Computed values

antiperovskite Sc3AlC [Pm-3m] / DFT-PBEsol / heat of formation -0.6 eV/atom
HfWTi2O8 [C222] / DFT (LDA) (remark: doubtful: it includes the strain energy of another functional's geometry) / heat of formation -3.2 eV/atom
AgCuCl2 [R-3m] / PET-OMat-S (machine-learned potential) / heat of formation -0.5 eV/atom
GeSnO4 [Cmmm] / revPBE / heat of formation -1.4 eV/atom
TlCl [Cmcm] / DFT-PBE / heat of formation -1.0 eV/atom; vs experiment: TlCl (cubic, Pm-3m): formation enthalpy -204 kJ/mol (298 K)
Cd3HgS3Se [Pm] / DFT-PBE (remark: doubtful: it includes the strain energy of another functional's geometry) / heat of formation -0.5 eV/atom
PtNi3Ga4 [Cmmm] / DFT-PBEsol / heat of formation -0.4 eV/atom
Sn2CGe [P-4m2] / DFT-PBEsol / heat of formation 0.6 eV/atom
ErYInCd [F-43m] / DFT-PBEsol / heat of formation -0.5 eV/atom
MgZn2O3 [Cm] / DFT-r2SCAN (remark: doubtful: it includes the strain energy of another functional's geometry) / heat of formation -2.1 eV/atom
Al4N3Sb [P3m1] / r2SCAN+D3(BJ) (remark: doubtful: the cell may not be fully relaxed) / heat of formation -0.8 eV/atom
WReS2Te2 [P-6m2] / PET-OMat-S (machine-learned potential) (remark: doubtful: it includes the strain energy of another functional's geometry) / heat of formation -0.1 eV/atom